Formula; Space group; Case; Theory; Remark; Result
one Pt atom on defect-free freestanding single-layer 1T-HfSe2; -; -; r²SCAN+rVV10; not checked against measurements; barrier to pass through the sheet from its deepest site 1.50 eV
reaction WOCl4(g) + 2 Zn(C2H5)2(g) → W(s) + 2 ZnCl2(g) + 3/2 C2H4(g) + 2 C2H6(g) + CO(g) + H2(g); -; -; RPBE//rev-vdW-DF2; this method missed its lab check, putting depositions too far uphill; "electronic reaction energy -0.43 eV; reaction free energy with each gas at 1 bar (200 °C) -3.51 eV; reaction free energy with each gas at 1 bar (300 °C) -4.08 eV; reaction free energy with each gas at 1 bar (400 °C) -4.65 eV"
NaCl-type MgO with 4 Cd substituted for Mg per 16 formula units; -; one quasi-random cell, stress-free, space group P1, pseudocubic axes a ≤ b ≤ c, single domain at 0 K and fixed strain; r²SCAN+rVV10 with PBEsol's Born charges and ε∞; "this method missed its lab check; r2SCAN+rVV10 misses the rise in permittivity seen in real (Be,Mg)O films"; "mean static permittivity 14.6; static permittivity along a 14.0; static permittivity along b 14.8; static permittivity along c 15.0"
gaseous EtNH2; -; name: ethylamine; binary-encounter-Bethe (BEB) theory on G0W0 levels//ωB97X-D3(BJ); not checked against measurements; electron energy at the peak of the ionization cross section 76 eV
clean Ta(110) surface; -; "C atom (in C3H9Si; bonded to 3 H and Si) of the adsorbed product of the step SiHMe3 → SiMe3* + H*, coverage 0.81 per nm²"; r²SCAN on r²SCAN+rVV10 geometries; the product may have lower forms; "Bader charge of C (ground state) -0.74 e; Bader charge of C (with the core hole, counting its charge) -1.41 e; adsorbate's gain of Bader electrons with the core hole (which overstates the charge transfer) 0.54"
monoclinic ZrO2; -; pair made of Hf replacing Zr and Y replacing Zr, charge +1, spin 1, about C1 symmetry, nucleus: O with 2 Zr at 2.12 to 2.14 Å, 1 O at 2.26 Å and 1 Y at 2.26 Å, 2.65 Å from the atom with the most spin; DD-PBE0 on HSE06 geometries; -; "isotropic ¹⁷O hyperfine coupling a -30.6 MHz; axial ¹⁷O hyperfine coupling b (A∥ = a + 2b) -37.6 MHz; quadrupole coupling eQVzz/h of ¹⁷O -8.62 MHz; net spin on the atom (in its Voronoi cell) 0.482 electrons"
SiC; P63mc; wurtzite structure, in shear on (0001) along [1-100], other stresses relaxed; DFT (r2SCAN); -; shear modulus (at small strain) 166 GPa
reaction Hf(NH2)CpCl* → HfCpCl* + NH2* on Hf/N-terminated HfN(100); -; -; optB88-vdW//rev-vdW-DF2; this method puts whole depositions too far uphill; reaction energy (each species adsorbed separately) 0.55 eV
missing oxygen atom with 2 added hydrogen atoms near the Ge(001)/Al2O3 interface; -; 0.4 Å into the amorphous Al2O3 from interface 1, the upper (001) face of Ge against Al2O3; HISS; "one site in one model; a metastable level in HSE06; includes a wider rearrangement of the stack; its rebonding leaves an atom further out short of a bond; the same calculation in HSE06 missed its lab check"; transition level above valence band of Ge (+2/+1) 0.38 eV
Zn-doped 4H-SiC (P6₃mc, 1.3×10²¹ cm⁻³, 2.78% of C sites substituted); -; periodic array of neutral dopants, site beside 4 Si (hexagonal), at the undoped r2SCAN lattice, site symmetry 3m, no spin-orbit coupling; LAK on r²SCAN geometries; "not checked against measurements; another form is close in energy, and other methods may prefer it"; "computed mean energy of the majority-spin Zn p level in the gap (above the valence band edge) 1.27 eV; computed bottom of the majority-spin Zn p level in the gap (above the valence band edge) 0.64 eV; computed top of the majority-spin Zn p level in the gap (above the valence band edge) 1.81 eV; filling of the majority-spin Zn p level in the gap 99 %; share on Zn of the majority-spin Zn p level in the gap 29 %"
AlN(0001) with F:Al(top) = 3:4; -; ligand transfer F* + Hacac → acac* + HF, which hands acac to a top Al atom (originally bonded to 3 N and 3 F), 1.33 nm² cell; r²SCAN+rVV10; the polar slab has an unscreened field; "zero-point correction to the activation barrier (from the adsorbed state) -0.06 eV; zero-point correction to the transition-state energy (relative to the separated reactants) -0.03 eV; zero-point correction to the adsorption energy before reaction 0.03 eV"
IrAl; Pm-3m; Rh migration by the vacancy mechanism, on Ir's site, paired with a vacancy of Ir; optB86b-vdW on r²SCAN geometries; "not checked against measurements; an upper bound; activation energies built on it missed their lab check"; "migration barrier (in all three dimensions) 4.56 eV; top of the highest hop in which the guest moves (above the lowest guest-vacancy pair) 4.35 eV"
monoclinic HfO2; P21/c; pair made of Nb replacing Hf and interstitial O, charge -2, spin 1/2, about C1 symmetry, nucleus: Nb with 8 O at 2.03 to 2.37 Å, part of the defect and with the most spin; PBEsol on HSE06 geometries; "transition-metal guests' couplings missed their lab check; the orbital term is left out, and may be large"; axial ⁹³Nb hyperfine coupling b (A∥ = a + 2b) 92.5 MHz
zinc-blende ZnSe; -; pair made of a vacant Se site and a vacant Se site, in its lowest form at each charge; hybrid DFT (HSE06); not checked against measurements; "relaxation volume (charge +2, Fermi level at the valence band top) 9.3 Å³; relaxation volume (charge +2, Fermi level at the conduction band bottom) 32.4 Å³; slope of the formation energy with tensile biaxial strain in the (001) plane (charge +2, Fermi level at the valence band top, minimum over orientations) -70 meV/%; slope of the formation energy with tensile biaxial strain in the (001) plane (charge +2, Fermi level at the valence band top, maximum over orientations) 10 meV/%; slope of the formation energy with tensile strain under uniaxial stress along [110] (charge +2, Fermi level at the valence band top, minimum over orientations) -36 meV/%; slope of the formation energy with tensile strain under uniaxial stress along [110] (charge +2, Fermi level at the valence band top, maximum over orientations) 41 meV/%"
a Ga dangling bond (backed by two As and one O) with added F near the interface of Al2O3 on Ga-terminated GaAs(001); -; 0.5 Å into the GaAs from interface 2, the lower cation-terminated (001) face of GaAs against Al2O3; HISS; "one site in one model; the site was built around H, so may be tight; a lower structure may be missing; not checked against measurements"; "binding energy (positive if bound) relative to a free F atom (charge 0 before and after) 5.61 eV; binding energy (positive if bound) relative to a free F atom (Fermi level at the VBM of GaAs) 4.56 eV; binding energy (positive if bound) relative to a free F atom (Fermi level at mid-gap of GaAs) 5.37 eV; binding energy (positive if bound) relative to a free F atom (Fermi level at the CBM of GaAs) 5.33 eV"
the aqueous equilibrium [Ge(C6H4O2)2(H2O)2] ⇌ [Ge(C6H4O2)2(OH)(H2O)]⁻ + H⁺; -; ligand, in any protonation state: catecholate; LC-ωPBE-D3(BJ)/SMD//B3LYP-D4 with no outer waters and a literature proton hydration energy; "the same calculation in ωB97M-V/SMD missed its lab check; the method's mean absolute error on like measurements is 4.1 log units"; pKa at 25 °C -0.1
bare Co(0001); -; Cl atom (bonded to W, and to Co of the surface) of intact adsorbed WCl5, coverage 1.19 per nm²; r²SCAN ΔSCF on r²SCAN+rVV10 geometries; not checked against measurements; "core-level Cl 2p3/2 binding-energy shift (relative to Cl bonded to H in gaseous HCl, after adding the adsorbate-free surface's work function) -3.60 eV; initial-state part of the Cl 2p3/2 shift (relative to Cl bonded to H in gaseous HCl, after adding the adsorbate-free surface's work function) 0.65 eV; final-state (screening) part of the Cl 2p3/2 shift (relative to Cl bonded to H in gaseous HCl, after adding the adsorbate-free surface's work function) -4.25 eV"
a free-standing (101) film of 6 cation layers cut from tetragonal (P42/nmc) Hf0.5Zr0.5O2; -; indexed on a 3.6 × 3.6 × 5.2 Å cell, Hf and Zr in alternate planes, bare, doped with 2 Sm for Hf and 1 O vacancy per 45 Å² cell, dopants in the outermost cation layer; one-shot HSE06 on r²SCAN+rVV10 orbitals and geometries; "not checked against measurements; the doped film is only metastable; the k-mesh can miss a band edge; 4f levels left out"; "ionisation energy (face near the dopants) 7.65 eV; ionisation energy (far face) 7.87 eV; electron affinity (face near the dopants) 2.04 eV; electron affinity (far face) 2.26 eV; computed band gap (counting any surface states) 5.62 eV"
amorphous GaZnO_x (Ga/Zn = 2/1); -; Ga atom (bonded to 5 O at 1.85 to 1.97 Å), defect-free, quenched sample 8; DFT (r2SCAN); "such values missed their lab check; a learned potential made the glass"; "quadrupole coupling C_Q of ⁷¹Ga -11.5 MHz; field-gradient asymmetry η 0.58"
Pd2Si; P-62m; Ru migration by the vacancy mechanism, on Pd's site, paired with a vacancy of Pd, rich limits set by the pure elements or spontaneous vacancies, ignoring other compounds; DFT (r2SCAN); "this method missed its lab check; diffusion in real samples may be far faster"; "activation energy of diffusion with equilibrium vacancies (Pd-rich) 2.88 eV; activation energy of diffusion with equilibrium vacancies (Si-rich) 1.84 eV"
TS of the protolysis IrCl3(g) + HN(CH3)2(g) → Ir(N(CH3)2)Cl2(g) + HCl(g); -; singlet path; ωB97X-D3(BJ); -; "magnitude of the imaginary frequency 180 cm-1; total Hirshfeld charge on the first reactant's atoms -0.11 e"
amorphous In-Ga-Zn oxide (In:Ga:Zn = 5:1:6); -; 36 Zn atoms, defect-free, quenched sample 5; HSE06 on r²SCAN geometries; "such values missed their lab check; a learned potential made the glass"; "mean size of the quadrupole coupling C_Q of ⁶⁷Zn (over all) 22.3 MHz; mean size of the quadrupole coupling C_Q of ⁶⁷Zn (over the 3 bonded to 3 O) 53.7 MHz; mean size of the quadrupole coupling C_Q of ⁶⁷Zn (over the 22 bonded to 4 O) 20.7 MHz; mean size of the quadrupole coupling C_Q of ⁶⁷Zn (over the 11 bonded to 5 O) 17.1 MHz"
otherwise hydrogen-terminated Si(111) surface; -; band of the scissor of SiH2 bonded to two Si (one mode per cell) at the reacting site after the step Si2H6(g) → Si2H5* + H* (at two neighbouring top atoms (bare Si and bare Si)), 1.2 nm² cell; DFT (PBEsol); "not checked against measurements; the product may have lower forms"; infrared intensity (per cell, field normal to the surface) 4.5 km/mol
Ta(CH3)2(NH)Cl2 on N-terminated ε-TaN(10-11); -; -; rev-vdW-DF2; some starts fell apart, so it may be short-lived; Ta-N bond length within the adsorbate 2.03 Å